Simulation summary

## Ti4Ru5Sn in P4/mmm
DFT-PBEsol results
density of states within about 0.2 eV of the Fermi level: 0.212 states/eV per atom
shear modulus (Hill average): 113.5 GPa
Young's modulus (Hill average): 292.4 GPa
elastic constant C11: 421.4 GPa
elastic constant C12: 129.3 GPa
elastic constant C13: 135.2 GPa

## YRhInGa4 in P4/mmm, neutral V_Y center, 28-atom cell
DFT-r2SCAN results
mean outward shift of the defect site's first shell of neighbours: -0.082 Å
largest shift of a host atom: 0.228 Å

## IrNi7GeSi7 in Pm
DFT-PBEsol results
density of states within about 0.4 eV of the Fermi level: 0.279 states/eV per atom

## Zr3WN6 in Cmc21, neutral V_N center (site 3 of 4), 40-atom cell, from the pure elements
DFT-r2SCAN results
remark: doubtful: it includes the strain energy of another functional's geometry
defect formation energy: 3.02 eV

## Nb3B2(101) surface in P4/mbm, 4.3 Å film
DFT-HSE06 results
calculated band gap: 0.00 eV
experimental value: bulk Nb3B2 (P4/mbm): band gap = 0 eV (metallic, no gap)

## TiFeNiAl in F-43m, neutral Al vacancy, 32-atom cell
DFT-PBEsol results
density of states within about 0.4 eV of the Fermi level: 0.686 states/eV per atom
net spin moment of the cell: 0.000 μB
largest spin moment on one atom: 0.000 μB

## SnGeSi7C3 in Cm
r²SCAN-L results
density of states within about 0.4 eV of the Fermi level: 0.167 states/eV per atom

## Rh2Pd in I4/mmm
DFT-PBEsol results
elastic constant C13: 201.1 GPa
elastic constant C33: 358.7 GPa
elastic constant C44: 148.8 GPa
Poisson's ratio (Hill average): 0.300
longitudinal speed of sound in a polycrystal: 5.783 km/s
transverse speed of sound in a polycrystal: 3.091 km/s

## Bi3S4 in R-3m, 2D form, 2 layers
DFT (LDA) results
remark: doubtful
work function: 5.09 eV

## NaFeAlH6 in P312, neutral V_Na center, 72-atom cell, from the pure elements
DFT-PBEsol results
defect formation energy: 1.95 eV

## Ru2PtCuAl2 in P4/mmm, (110) surface, 8.5 Å film
DFT-HSE06 results
work function: 4.74 eV

## scheelite-type ScVO4(001) surface in I41/a, 5.3 Å film
PET-MAD-S 1.6 (machine-learned potential) results
surface energy: 0.61 J/m²